Calculated properties

neutral Sb atom interacting with a neutral Te atom in vacuum, lowest state identified, spin-unrestricted SCF / scalar-relativistic r2SCAN / number of spin-up minus spin-down electrons with the atoms 2.4 Å apart: 1